{"formula": "oxygen-vacancy–hydrogen complex near the interface of an amorphous HfO₂ film on amorphous Al₂O₃", "case": "5.5 Å deep in a-HfO₂, measured from interface 1", "xc": "r²SCAN", "remark": "one site in one model; a lower structure may be missing; the passivant doesn't stay bonded at the defect; includes a wider rearrangement of the stack; an unsure charge correction; not checked against measurements", "Eb(H) referenced to H interstitial 5.8 Å inside a-HfO₂, bound > 0, EF = EV of a-HfO₂ [eV]": -0.14, "Eb (positive if bound) vs. interstitial H 5.8 Å into amorphous HfO₂, EF at mid-gap of amorphous HfO₂ [eV]": -0.14}